{"formula": "K4Cl3Br", "sg": "R-3m", "case": "+1% biaxial strain in the (0001) plane", "xc": "DFT-PBEsol", "remark": "without LO-TO splitting", "highest phonon wavenumber at q = 0 (without LO–TO splitting) [1/cm]": 184}
{"formula": "intermetallic AuBe", "sg": "Pm-3m", "xc": "PBEsol+SOC", "near-Fermi-level density of states (DOS, window half-width ≈ 0.2 eV) [states/eV per atom]": 0.237, "average electron speed at the Fermi level [10⁵ m/s]": 12.78, "relative energy vs. the P213 polymorph [meV atom⁻¹]": 37.25}
{"formula": "ordered Hf0.75Ti0.25S2", "case": "2D form", "xc": "HSE06+D3(BJ)", "calculated lowest direct band-gap energy E_dir [eV]": 1.447}
{"formula": "ZrHfSiN", "sg": "R3m", "xc": "RPBE", "near-Fermi-level density of states (DOS, window half-width ≈ 0.2 eV) [states/eV per atom]": 0.435, "average electron speed at the Fermi level [10⁵ m/s]": 5.854}
{"formula": "intermetallic IrPt", "sg": "R-3m", "case": "+3% equibiaxial strain in (10-10), other strain components zero", "xc": "DFT-r2SCAN", "remark": "without LO-TO splitting", "highest phonon wavenumber at q = 0 (without LO–TO splitting) [1/cm]": 160}
{"formula": "ordered Cs0.25K0.75Cl", "sg": "Pm-3m", "case": "+0.8% equibiaxial strain in (001)", "xc": "DFT-PBE", "energy relative to the unstrained structure [meV atom⁻¹]": 0.358, "avg. in-plane stress (+ = tension) [GPa]": 0.276}
{"formula": "ordered AlAs0.5Sb0.5", "sg": "R3m", "xc": "SevenNet-l3i5 (machine-learned potential)", "mean atomic volume [A^3/atom]": 26.9}
{"formula": "GaBP2", "sg": "P3m1", "case": "-1% equibiaxial strain in (0001)", "xc": "GW (G₀W₀@PBEsol)", "calculated lowest direct band-gap energy E_dir [eV]": 1.848}